amorphous indium zinc oxide with an atomic In:Zn ratio of 1:3, O atom (bonded to 2 In and 2 Zn; 2.75 Å from the defect) at an O vacancy with one H 3.7 Å away (charge -1; as H on metal; the missing O was bonded to 4 Zn; the metals nearest to the vacant site are Zn at 1.3 Å, Zn at 1.7 Å, Zn at 1.7 Å, Zn at 2.8 Å and In at 3.3 Å) by HSE06 on r2SCAN geometries (remark: such values missed their lab check; a learned potential made the glass; it may ionize in a larger cell; metals trap two of the electrons, and in HSE06 such forms are almost never as stable as charge +1; includes a lasting rearrangement of the glass) => nuclear quadrupole coupling constant C_Q of ¹⁷O -1.95 MHz
Ga<sub>2</sub>O<sub>3</sub> (amorphous), O atom (bonded to 3 Ga; 3.43 Å from the defect) at interstitial H (charge -1; as a hydroxyl; nearest metals Ga at 2.4 Å, Ga at 2.4 Å, Ga at 2.9 Å, Ga at 3.3 Å and Ga at 3.4 Å) by r²SCAN (remark: such values missed their lab check; a learned potential made the glass; metals trap two of the electrons; includes a lasting rearrangement of the glass) => nuclear quadrupole coupling constant C_Q of ¹⁷O 5.51 MHz, EFG asymmetry parameter η 0.46
In<sub>2</sub>O<sub>3</sub> (amorphous), O atom (bonded to 4 In; 3.71 Å from the defect) at an O vacancy holding one H (charge -1; as H on metal; the missing O was bonded to 3 In; nearest metals In at 1.7 Å, In at 1.9 Å, In at 2.2 Å, In at 3.3 Å and In at 3.7 Å) by r²SCAN (remark: such values missed their lab check; a learned potential made the glass; the structure isn't a minimum in HSE06; it may ionize in a larger cell; metals trap two of the electrons, and in HSE06 such forms are almost never as stable as charge +1) => nuclear quadrupole coupling constant C_Q of ¹⁷O 2.59 MHz, EFG asymmetry parameter η 0.28
a-In–Ga–Zn–O with cation ratio In:Ga:Zn = 5:1:3, O atom (bonded to 1 Ga and 3 Zn; 2.62 Å from the defect) at interstitial H (charge +1; as a hydroxyl; nearest metals Zn at 2.4 Å, Ga at 2.4 Å, In at 2.4 Å, In at 2.5 Å and Zn at 2.6 Å) by LAK on r2SCAN geometries (remark: such values missed their lab check; a learned potential made the glass; the sign means little, as η is near 1) => nuclear quadrupole coupling constant C_Q of ¹⁷O 2.69 MHz
amorphous indium gallium oxide with an atomic In:Ga ratio of 1:1, O atom (neighbours Ga at 1.94 Å (which has 3 O), In at 2.13 Å (5 O), In at 2.17 Å (6 O); 2.64 Å from the defect) at an O vacancy holding one H (charge -1; as H on metal; the missing O was bonded to 2 In and 2 Ga; nearest metals Ga at 1.9 Å, In at 2.1 Å, In at 2.2 Å, Ga at 2.3 Å and Ga at 3.6 Å) by r²SCAN (remark: such values missed their lab check; a learned potential made the glass; metals trap two of the electrons, and in HSE06 such forms are almost never as stable as charge +1) => nuclear quadrupole coupling constant C_Q of ¹⁷O 5.16 MHz, EFG asymmetry parameter η 0.21
amorphous Ga-Zn oxide (Ga:Zn = 5:1), O atom (bonded to 3 Ga; 2.94 Å from the defect) at an O vacancy with one H 2.2 Å away (charge -1; as H on metal; the missing O was bonded to 2 Ga and 1 Zn; the metals nearest to the vacant site are Ga at 1.4 Å, Ga at 1.6 Å, Zn at 2.4 Å, Ga at 2.7 Å and Zn at 3.1 Å) by HSE06 on r2SCAN geometries (remark: such values missed their lab check; a learned potential made the glass; metals trap two of the electrons) => nuclear quadrupole coupling constant C_Q of ¹⁷O 5.98 MHz
amorphous indium gallium oxide with an atomic In:Ga ratio of 2:1, O atom (bonded to 3 In and 1 Ga; 3.49 Å from the defect) at an O vacancy holding one H (charge -1; as H on metal; the missing O was bonded to 2 In and 2 Ga; nearest metals In at 1.6 Å, In at 2.0 Å, Ga at 2.2 Å, Ga at 3.0 Å and Ga at 3.3 Å) by LAK on r2SCAN geometries (remark: such values missed their lab check; a learned potential made the glass; it may ionize in a larger cell; metals trap two of the electrons, and in HSE06 such forms are almost never as stable as charge +1; includes a lasting rearrangement of the glass) => nuclear quadrupole coupling constant C_Q of ¹⁷O -2.44 MHz
amorphous In-Zn oxide (In:Zn = 5:1), O atom (bonded to 3 In and 1 Zn; 2.25 Å from the defect) at interstitial H (charge -1; as H on metal; nearest metals In at 1.7 Å, In at 2.5 Å, In at 3.1 Å, In at 3.3 Å and In at 3.4 Å) by r²SCAN (remark: such values missed their lab check; a learned potential made the glass; usually not the lowest form at this charge; includes a lasting rearrangement of the glass) => nuclear quadrupole coupling constant C_Q of ¹⁷O 3.80 MHz, EFG asymmetry parameter η 0.77
amorphous indium zinc oxide with an atomic In:Zn ratio of 2:1, O atom (bonded to 4 In at 2.10 to 2.19 Å), defect-free, melt-quenched sample 7 by r²SCAN (remark: such values missed their lab check; a learned potential made the glass) => nuclear quadrupole coupling constant C_Q of ¹⁷O 1.60 MHz, EFG asymmetry parameter η 0.81
a-In–Ga–Zn–O with cation ratio In:Ga:Zn = 3:2:1, O atom (bonded to 1 In, 1 Ga and 1 Zn; 2.92 Å from the defect) at an O vacancy holding one H (charge -1; as H on metal; the missing O was bonded to 2 In and 2 Ga; nearest metals Ga at 1.7 Å, Ga at 1.9 Å, In at 2.9 Å, In at 3.4 Å and In at 3.4 Å) by LAK on r2SCAN geometries (remark: such values missed their lab check; a learned potential made the glass; it may ionize in a larger cell; metals trap two of the electrons, and in HSE06 such forms are almost never as stable as charge +1; includes a lasting rearrangement of the glass) => nuclear quadrupole coupling constant C_Q of ¹⁷O 3.72 MHz
a-In–Ga–Zn–O with cation ratio In:Ga:Zn = 1:4:1, O atom (bonded to 2 Ga and 1 Zn; 3.12 Å from the defect) at interstitial H (charge -1; as a hydroxyl; nearest metals Zn at 2.3 Å, Ga at 2.3 Å, In at 2.5 Å, Ga at 2.8 Å and Ga at 3.0 Å) by LAK on r2SCAN geometries (remark: such values missed their lab check; a learned potential made the glass; metals trap two of the electrons, and in HSE06 such forms are almost never as stable as charge +1) => nuclear quadrupole coupling constant C_Q of ¹⁷O 5.17 MHz
amorphous indium zinc oxide with an atomic In:Zn ratio of 1:5, O atom (bonded to 2 In and 2 Zn; 2.68 Å from the defect) at an O vacancy holding two H (charge 0; as two H on metals; the missing O was bonded to 2 In and 2 Zn; nearest metals Zn at 1.9 Å, In at 2.2 Å, In at 2.5 Å, Zn at 2.7 Å and Zn at 3.6 Å) by HSE06 on r2SCAN geometries (remark: such values missed their lab check; a learned potential made the glass) => nuclear quadrupole coupling constant C_Q of ¹⁷O 3.43 MHz
a-In–Ga–Zn–O with cation ratio In:Ga:Zn = 2:3:1, O atom (bonded to 1 In and 2 Ga; 3.38 Å from the defect) at interstitial H (charge -1; as a hydroxyl; nearest metals Ga at 2.3 Å, In at 2.7 Å, In at 2.8 Å, In at 3.1 Å and Ga at 3.2 Å) by LAK on r2SCAN geometries (remark: such values missed their lab check; a learned potential made the glass; it may ionize in a larger cell; metals trap two of the electrons, and in HSE06 such forms are almost never as stable as charge +1) => nuclear quadrupole coupling constant C_Q of ¹⁷O 3.76 MHz
a-In–Ga–Zn–O with cation ratio In:Ga:Zn = 2:1:2, O atom (bonded to 2 In, 1 Ga and 1 Zn; 3.93 Å from the defect) at an O vacancy (charge +2; the missing O was bonded to 2 In and 1 Zn; nearest metals In at 2.3 Å, Zn at 2.6 Å, Zn at 2.8 Å, In at 2.9 Å and Zn at 3.2 Å) by r²SCAN (remark: such values missed their lab check; a learned potential made the glass) => nuclear quadrupole coupling constant C_Q of ¹⁷O -1.68 MHz, EFG asymmetry parameter η 0.33
amorphous gallium zinc oxide with an atomic Ga:Zn ratio of 2:1, O atom (bonded to 1 Ga and 2 Zn; 2.74 Å from the defect) at an O vacancy with one H 4.1 Å away (charge -1; as H on metal; the missing O was bonded to 2 Ga and 1 Zn; the metals nearest to the vacant site are Zn at 1.3 Å, Ga at 1.4 Å, Ga at 2.5 Å, Ga at 3.3 Å and Ga at 3.7 Å) by HSE06 on r2SCAN geometries (remark: such values missed their lab check; a learned potential made the glass; metals trap two of the electrons; includes a lasting rearrangement of the glass) => nuclear quadrupole coupling constant C_Q of ¹⁷O 5.18 MHz
a-In–Ga–Zn–O with cation ratio In:Ga:Zn = 1:2:1, O atom (bonded to 3 Ga; 2.21 Å from the defect) at interstitial H (charge -1; as a hydroxyl; nearest metals In at 2.7 Å, In at 2.9 Å, Ga at 3.1 Å, Ga at 3.2 Å and In at 3.2 Å) by HSE06 on r2SCAN geometries (remark: such values missed their lab check; a learned potential made the glass; metals trap two of the electrons, and in HSE06 such forms are almost never as stable as charge +1; includes a lasting rearrangement of the glass) => nuclear quadrupole coupling constant C_Q of ¹⁷O 5.06 MHz
amorphous Ga-Zn oxide (Ga:Zn = 1:5), O atom (bonded to 1 Ga and 3 Zn; 3.99 Å from the defect) at an O vacancy (charge 0; the missing O was bonded to 1 Ga and 3 Zn; nearest metals Ga at 1.5 Å, Zn at 1.6 Å, Zn at 2.7 Å, Zn at 2.8 Å and Zn at 3.1 Å) by LAK on r2SCAN geometries (remark: such values missed their lab check; a learned potential made the glass) => nuclear quadrupole coupling constant C_Q of ¹⁷O 2.57 MHz
amorphous In-Zn oxide (In:Zn = 1:2), O atom (bonded to 2 In and 2 Zn; 3.39 Å from the defect) at an O vacancy holding one H (charge -1; as H on metal; the missing O was bonded to 4 Zn; nearest metals Zn at 1.7 Å, Zn at 1.7 Å, Zn at 1.9 Å, Zn at 2.3 Å and Zn at 3.2 Å) by LAK on r2SCAN geometries (remark: such values missed their lab check; a learned potential made the glass; it may ionize in a larger cell; metals trap two of the electrons, and in HSE06 such forms are almost never as stable as charge +1; the sign means little, as η is near 1) => nuclear quadrupole coupling constant C_Q of ¹⁷O 2.57 MHz
amorphous In-Ga-Zn oxide (In:Ga:Zn = 1:3:6), O atom (bonded to 1 Ga and 2 Zn at 1.82 to 2.03 Å), defect-free, quenched sample 8 by HSE06 on r2SCAN geometries (remark: such values missed their lab check; a learned potential made the glass) => nuclear quadrupole coupling constant C_Q of ¹⁷O -4.73 MHz
amorphous indium gallium oxide with an atomic In:Ga ratio of 3:1, O atom (bonded to 3 In and 1 Ga at 1.88 to 2.30 Å), defect-free, melt-quenched sample 8 by HSE06 on r2SCAN geometries (remark: such values missed their lab check; a learned potential made the glass) => nuclear quadrupole coupling constant C_Q of ¹⁷O -2.45 MHz
a-In–Ga–Zn–O with cation ratio In:Ga:Zn = 3:1:1, O atom (bonded to 1 In and 2 Ga at 1.81 to 2.17 Å), defect-free, melt-quenched sample 7 by r²SCAN (remark: such values missed their lab check; a learned potential made the glass) => nuclear quadrupole coupling constant C_Q of ¹⁷O 4.81 MHz, EFG asymmetry parameter η 0.22
a-In–Ga–Zn–O with cation ratio In:Ga:Zn = 2:1:1, O atom (bonded to 2 In, 1 Ga and 1 Zn; 2.60 Å from the defect) at an O vacancy holding one H (charge -1; as H on metal; the missing O was bonded to 1 In, 1 Ga and 1 Zn; nearest metals Ga at 1.5 Å, In at 1.8 Å, Zn at 2.1 Å, In at 3.6 Å and In at 3.6 Å) by HSE06 on r2SCAN geometries (remark: such values missed their lab check; a learned potential made the glass; it may ionize in a larger cell; metals trap two of the electrons, and in HSE06 such forms are almost never as stable as charge +1) => nuclear quadrupole coupling constant C_Q of ¹⁷O 3.41 MHz
amorphous In-Ga oxide (In:Ga = 1:5), O atom (bonded to 2 Ga at 1.78 to 1.79 Å), defect-free, quenched sample 6 by r²SCAN (remark: such values missed their lab check; a learned potential made the glass) => nuclear quadrupole coupling constant C_Q of ¹⁷O -4.86 MHz, EFG asymmetry parameter η 0.86
amorphous In-Ga-Zn oxide (In:Ga:Zn = 1:3:2), O atom (bonded to 1 In, 1 Ga and 1 Zn; to 1 In, 1 Ga and 2 Zn without the defect; 2.56 Å from the defect) at an O vacancy with one H 2.5 Å away (charge -1; as H on metal; the missing O was bonded to 2 In, 1 Ga and 1 Zn; the metals nearest to the vacant site are In at 1.8 Å, In at 1.9 Å, Ga at 2.3 Å, Zn at 2.5 Å and Zn at 3.7 Å) by r²SCAN (remark: such values missed their lab check; a learned potential made the glass; metals trap two of the electrons, and in HSE06 such forms are almost never as stable as charge +1) => nuclear quadrupole coupling constant C_Q of ¹⁷O 3.69 MHz, EFG asymmetry parameter η 0.53
a-In–Ga–Zn–O with cation ratio In:Ga:Zn = 4:1:1, O atom (bonded to 3 In at 2.11 to 2.16 Å), defect-free, melt-quenched sample 5 by HSE06 on r2SCAN geometries (remark: such values missed their lab check; a learned potential made the glass) => nuclear quadrupole coupling constant C_Q of ¹⁷O 3.33 MHz
amorphous gallium zinc oxide with an atomic Ga:Zn ratio of 1:1, O atom (bonded to 2 Ga and 2 Zn; 3.74 Å from the defect) at interstitial H (charge -1; as a hydroxyl; nearest metals Ga at 2.5 Å, Zn at 2.6 Å, Zn at 2.8 Å, Zn at 2.8 Å and Ga at 3.1 Å) by HSE06 on r2SCAN geometries (remark: such values missed their lab check; a learned potential made the glass; metals trap two of the electrons; includes a lasting rearrangement of the glass; the sign means little, as η is near 1) => nuclear quadrupole coupling constant C_Q of ¹⁷O 1.89 MHz
a-In–Ga–Zn–O with cation ratio In:Ga:Zn = 1:1:2, O atom (bonded to 2 In and 1 Zn; 2.81 Å from the defect) at an O vacancy holding two H (charge 0; as two H on metals; the missing O was bonded to 1 Ga and 2 Zn; nearest metals Ga at 1.9 Å, Zn at 1.9 Å, Zn at 2.1 Å, Zn at 3.1 Å and Ga at 3.3 Å) by r²SCAN (remark: such values missed their lab check; a learned potential made the glass) => nuclear quadrupole coupling constant C_Q of ¹⁷O 5.22 MHz, EFG asymmetry parameter η 0.64
a-In–Ga–Zn–O with cation ratio In:Ga:Zn = 2:1:3, O atom (bonded to 3 In and 1 Zn; 1.74 Å from the defect) at an O vacancy holding two H (charge +2; as one H on metal and a hydroxyl; the missing O was bonded to 2 In and 2 Zn; nearest metals In at 2.1 Å, In at 2.2 Å, Zn at 2.6 Å, Zn at 3.1 Å and Zn at 3.2 Å) by r²SCAN (remark: such values missed their lab check; a learned potential made the glass) => nuclear quadrupole coupling constant C_Q of ¹⁷O -1.35 MHz, EFG asymmetry parameter η 0.23
amorphous indium gallium oxide with an atomic In:Ga ratio of 1:2, O atom (bonded to 2 In and 1 Ga; 2.77 Å from the defect) at an O vacancy holding one H (charge -1; as H on metal; the missing O was bonded to 2 Ga; nearest metals Ga at 1.4 Å, Ga at 1.7 Å, Ga at 2.6 Å, In at 2.9 Å and In at 3.5 Å) by LAK on r2SCAN geometries (remark: such values missed their lab check; a learned potential made the glass; metals trap two of the electrons, and in HSE06 such forms are almost never as stable as charge +1) => nuclear quadrupole coupling constant C_Q of ¹⁷O 4.76 MHz
amorphous InGaZnO<sub>4</sub> quenched at 3 K/ps, O atom (bonded to 2 In and 1 Ga at 1.81 to 2.20 Å), defect-free, melt-quenched sample 6 by r²SCAN (remark: such values missed their lab check; a learned potential made the glass) => nuclear quadrupole coupling constant C_Q of ¹⁷O 5.47 MHz, EFG asymmetry parameter η 0.15
a-In–Ga–Zn–O with cation ratio In:Ga:Zn = 5:1:6, O atom (bonded to 1 In and 2 Zn; to 2 In and 2 Zn without the defect; 3.75 Å from the defect) at interstitial H (charge -1; as a hydroxyl; nearest metals Zn at 2.4 Å, Zn at 2.4 Å, In at 2.6 Å, In at 2.7 Å and Ga at 3.1 Å) by r²SCAN (remark: such values missed their lab check; a learned potential made the glass; it may ionize in a larger cell; metals trap two of the electrons, and in HSE06 such forms are almost never as stable as charge +1) => nuclear quadrupole coupling constant C_Q of ¹⁷O 4.40 MHz, EFG asymmetry parameter η 0.45
amorphous Ga-Zn oxide (Ga:Zn = 1:2), O atom (bonded to 1 Ga and 3 Zn; 3.70 Å from the defect) at interstitial H (charge -1; as a hydroxyl; nearest metals Ga at 2.5 Å, Zn at 2.6 Å, Zn at 2.7 Å, Zn at 2.8 Å and Ga at 2.8 Å) by LAK on r2SCAN geometries (remark: such values missed their lab check; a learned potential made the glass; metals trap two of the electrons, and in HSE06 such forms are almost never as stable as charge +1) => nuclear quadrupole coupling constant C_Q of ¹⁷O -2.63 MHz